Calculated properties

| Crystal | System | Method | Remark | ¹⁷O NMR quadrupolar coupling parameter C_Q [MHz] | Quadrupolar asymmetry parameter η<sub>Q</sub> |
|---|---|---|---|---|---|
| amorphous Ga-Zn-O with Ga:Zn = 5:1 | O atom (bonded to 3 Ga; 2.78 Å from the defect) at an O vacancy with one H 2.2 Å away (charge -1; as H on metal; the missing O was bonded to 2 Ga and 1 Zn; the metals nearest to the vacant site are Ga at 1.6 Å, Ga at 1.7 Å, Zn at 2.4 Å, Ga at 3.0 Å and Ga at 3.1 Å) | r2SCAN meta-GGA | such values missed their lab check; a learned potential made the glass; metals trap two of the electrons | 6.05 | 0.36 |